Simulation summary

| Formula | Symmetry | Case | Functional | Volume [Å³/atom] |
|---|---|---|---|---|
| BaSrNb2O6 | Fm-3m | at 2.5 GPa | r²SCAN+rVV10 | 13.2 |